Task: estimate the HSE06 ΔSCF on r2SCAN+rVV10 geometries result for an O atom (bonded to C and Al, and to Ga of the surface) of intact adsorbed AlMe2(OiPr) on amorphous InGaZnO4 with 6.9 OH groups/nm² (coverage 0.86 per nm²) (remark: not checked against measurements; one small patch, and a learned potential made the glass; the surface is metastable, as it has a lower form; a bond of the surface opens).
Answer: O 1s CLS vs. the central O of C–O–Al in gaseous Me2AlOiPr 0.07 eV

Q: What does PBEsol ΔSCF on r2SCAN+rVV10 geometries give for an O atom (in C4H11OSi; bonded to C and Si; accepting 2 H bonds from O) of the adsorbed product of the step O-H* + SiMe3(OEt) → O-SiMe2(OEt)* + CH4 on α-cristobalite SiO2(101) surface with 4.9 single silanol groups per nm² (coverage 0.61 per nm²) (remark: not checked against measurements; the product may have lower forms)?
A: The core-level O 1s binding-energy shift (relative to O bonded to C and Si in gaseous SiMe3(OEt)) is 0.98 eV.